DFT results

Ag3Sc2V3O12 (space group Ia-3d) by DFT (r2SCAN) -> density 4.92 g cm⁻³, ΔE vs. competing phases 16 meV per atom, cohesive energy per atom 5.61 eV per atom
YCuTe₂ (space group P3m1), temperature: 900, bands: hse06, carriers: holes, doping: 19 by r²SCAN's bands fitted to HSE06's (with spin-orbit coupling) -> HSE06 band gap of the underlying bands, including spin–orbit coupling 1.02 eV
Pb₃ZnO₄ (space group I4̄3m) by HSE06 with spin-orbit coupling -> bandgap calculated using HSE06 with SOC 0.00 eV, E_inv (HSE06, negative for inverted bands) -0.05 eV, HSE06 topologically non-trivial gap 0.00 eV
ScWC2 (space group R-3m), (10-14) surface by DFT (r2SCAN) -> work function Φ 3.75 eV